Computed values

According to PBEsol ΔSCF on r2SCAN geometries, the Ge_{Zr} defect in monoclinic ZrO2 (charge 0, atom: Zr with 7 O at 2.04 to 2.29 Å, 3.8 Å from the defect) (remark: such values missed their lab check, which had only other elements) has a core-level Zr 3d binding-energy shift (relative to the perfect crystal) of 0.20 eV. At the HSE06 ΔSCF level, a Zr atom (bonded to 6 O at 2.05 to 2.46 Å; 2.1 Å from the defect's centre; 3.6 Å into the orthorhombic Hf0.5Zr0.5O2 from the interface) at an O vacancy (charge -2; 1.8 Å into the orthorhombic Hf0.5Zr0.5O2 from the interface) in a stack of orthorhombic-phase (100) Hf0.5Zr0.5O2 on top of a-SiO2 (remark: atoms' shifts narrowly missed their lab check; one small model of the interface; the alloy is an ordered stand-in) shows a core-level Zr 3d binding-energy shift (relative to the same atom without the defect) of -2.64 eV. According to PBEsol ΔSCF on r2SCAN geometries, the Vac_{O} defect in ordered Hf0.5Zr0.5O2 (Pc) (polar orthorhombic phase, Hf and Zr in alternate (001) planes, charge +2, on the O site with 2 Hf at 2.04 to 2.14 Å and 1 Zr at 2.17 Å, atom: Zr with 6 O at 2.02 to 2.19 Å, 2.4 Å from the defect) (remark: such values missed their lab check, which had only other elements) has a core-level Zr 3d binding-energy shift (relative to the perfect crystal) of 0.31 eV.